DFT results

Pt2CuZn (Fm-3m), (110) surface, 6.4 Å film; MACE-MPA-0 (machine-learned potential); surface energy: 1.33 J/m2
hexagonal TaNbSe$_{2}$Te$_{2}$ (P$\bar{6}$m2, no. 187), In$_{Nb}$, 25% In doping; PBE+D3(BJ); lattice constant a: 3.570 Å; lattice constant c: 13.00 Å; mean distance from the doped site to its 6 nearest neighbours: 2.766 Å; change in volume per atom: 2.678 %
trigonal selenium (P3$_{2}$21, no. 154), As$_{Se}$, 1-in-27 replacement; PBEsol; lattice constant a: 4.016 Å; lattice constant c: 5.124 Å; mean distance from the doped site to its 2 nearest neighbours: 2.508 Å; change in volume per atom: -1.090 %
Al4 Ga1 In1 P6 (C222); GFN1-xTB (tight binding); shear modulus (Hill average): 34.61 GPa; Young's modulus (Hill average): 89.25 GPa; highest zone-centre vibration of the computed cell: 385.6 cm⁻¹; energy of mixing from GaAl2P3 and InAl2P3 in the I-4m2 structure: -18.37 meV/atom; Poisson's ratio (Hill average): 0.289; Vickers hardness (empirical estimate): 5.225 GPa